Computed values

DyPdPtIn [R-3m, rhombohedral]
functional: PBE
bulk modulus B: 111 GPa

VWMn2 [Fm-3m]
functional: PBE
bulk modulus B: 267 GPa

Ca3AsBr3 [Pm-3m, cubic]
functional: r²SCAN
bulk modulus B: 38 GPa

Y2O2Se [P-3m1, trigonal]
functional: r²SCAN
bulk modulus B: 118 GPa